First-principles data

CoPtCl6 in C2/c, #15
functional: r2SCAN+U+rVV10
density of states effective mass of holes: 9.6 m_0
effective density of states in the valence band at 300 K: 7.5e+20 per cm³
valence-band separation Ev1 − Ev2 within the VBM spin channel: 0.01 eV

RhBrCl2 in C2/m, #12
functional: r2SCAN+rVV10
density of states effective mass of holes: 1.8 m_0
effective density of states in the valence band at 300 K: 5.8e+19 per cm³
energy separation between the two highest valence bands: 0.30 eV

C4H12CuN10O2 in P21/c, #14
functional: r2SCAN+rVV10
density of states effective mass of holes: 6.5 m_0
effective density of states in the valence band at 300 K: 4.1e+20 per cm³
valence-band separation Ev1 − Ev2 within the VBM spin channel: 0.00 eV
absolute VBM↑–VBM↓ separation: 0.27 eV

Ta3I7 in Cmce, #64
functional: r2SCAN+rVV10
density of states effective mass of holes: 2.9 m_0
effective density of states in the valence band at 300 K: 1.2e+20 per cm³
energy separation between the two highest valence bands: 0.00 eV